DFT results

When the (011) facet of Rb<sub>3</sub>LaF<sub>6</sub> (P2<sub>1</sub>/c) is calculated with DFT-r2SCAN, the surface energy γ is 0.3 J/m^2.

When Th<sub>2</sub>GeTe (R-3m) is calculated with r2SCAN+rVV10, the magnetization M is 0.0 μB per atom.

We ran DFT-HSE06 on LiZn<sub>2</sub>ScS<sub>4</sub> (P3m1) and found that its calculated VBM–CBM gap is 2.5 eV.

We ran DFT-r2SCAN on GeNbO<sub>4</sub> (Pna2<sub>1</sub>) and found that its magnetization M is 0.0 μB per atom.

We ran DFT-r2SCAN on Na<sub>2</sub>AgSiO<sub>4</sub> (C2/c) and found that its cell volume per atom is 13 Å³/atom.

When Li<sub>2</sub>Ti<sub>2</sub>NbN<sub>5</sub> (C2/m) (spin polarization neglected) is calculated with DFT-r2SCAN, the formation energy from the elements is -1.4 eV per atom.

When FeSc3O6 (C2) is calculated with r2SCAN+U, the site magnetic moment (max.) is 4.02 μ_B, the saturation magnetization is 0.00 T and the ferromagnetic stabilization energy relative to the lowest competing magnetic order is -57 meV per magnetic atom.

When Bi4Te5 (P-3m1) is calculated with HSE06+D3 (remark: without spin-orbit coupling), the calculated VBM–CBM gap is 0.1 eV.

We ran r2SCAN+rVV10 on MgMnTa<sub>2</sub>Se<sub>6</sub> (R3) and found that its magnetization M is 0.0 μB per atom.

When SnV2O5 (C2/c) is calculated with r2SCAN+U+rVV10, the magnetization M is 0.1 μB per atom.

We ran DFT-r2SCAN on Hf<sub>2</sub>Co<sub>3</sub>Al (P6<sub>3</sub>/mmc) and found that its shear elastic modulus is 72 GPa and its modulus of elasticity is 188 GPa.

We ran a learned potential, on a structure that the potential relaxed and DFT didn't on Sc<sub>2</sub>FeRh<sub>4</sub>AlB<sub>2</sub> (P4/mbm) and found that its equilibrium volume V<sub>0</sub> from ML force field relaxation only (no DFT relaxation) is 12.48 Å³/atom, its MLFF formation energy E<sub>form</sub> of the MLFF-optimised structure without DFT re-optimisation is -0.901 eV per atom and its ΔE<sub>MLIP</sub> vs. competing phases (MLIP-relaxed, not DFT-relaxed) is -3 meV/atom.

When Sr2ZrO4 (Pbca) is calculated with DFT-r2SCAN, the calculated VBM–CBM gap is 4.2 eV.

When Na2W4O13 (P-1) is calculated with G0W0 with spin-orbit coupling, the calculated VBM–CBM gap is 5.0 eV.

When MnAlSi2 (Cmcm) is calculated with DFT-r2SCAN, the cell volume per atom is 15 Å³/atom.

We ran DFT-HSE06 on KCuMoS<sub>4</sub> (I-4) and found that its calculated VBM–CBM gap is 1.9 eV.